DFT results

Compound	Space group	Case	Theory	Formation energy [eV]
BaZn3Al2	Cmcm, no. 63	neutral Zn monovacancy (V(Zn)), Zn-rich	r²SCAN	0.46
CuZn2NiS4	I-42m, no. 121	neutral Cu monovacancy (V(Cu)), Cu-rich	r²SCAN	1.80
PdIn2	Im-3m, no. 229	neutral Pd monovacancy (V(Pd)), Pd-rich	r²SCAN	-0.26
Nd2AgHg3	Fmmm	neutral Hg vacancy, Hg-rich	r²SCAN	1.49
K2HgCd2Te4	Ibam, no. 72	neutral Cd monovacancy (V(Cd)), Cd-rich	r²SCAN	1.49
Ag2BeSiO4	Pc, no. 7	neutral O monovacancy (V(O)), O-rich	r²SCAN	4.33
Ni19FeO20	P-1, no. 2	neutral Ni monovacancy (V(Ni)), Ni-rich	r2SCAN+U	0.74
Sr3V2O8 (strontium orthovanadate)	R-3m, no. 166	neutral O monovacancy (v(O)), O-rich	r2SCAN+U	5.35
BaLa2CdSe5	I4/mcm	neutral Se vacancy, Se-rich	r2SCAN+rVV10	2.11
Ba7Cd2Te8	R-3m, no. 166	neutral Cd monovacancy (V(Cd)), Cd-rich	r2SCAN+rVV10	0.06
Bi2HgO2SeS	Pmm2, no. 25	neutral Bi monovacancy (V(Bi)), Bi-rich	r²SCAN	2.89
Li6WN4 (lithium nitridotungstate)	P4_2/nmc, no. 137	neutral N monovacancy (V(N)), N-rich	r²SCAN	4.24